First-principles data

At the HSE level, a pair made of interstitial N and interstitial O in Si (charge 0, spin 1/2, about Cs symmetry, nucleus: Si with 4 Si at 2.36 to 2.43 Å, 5.63 Å from the atom with the most spin) (remark: this charge is never the stable one; the isotropic part lacks core polarization) shows a ²⁹Si Fermi contact term of -85.6 MHz and an anisotropic ²⁹Si hyperfine constant b (A∥ = a + 2b) of -5.70 MHz.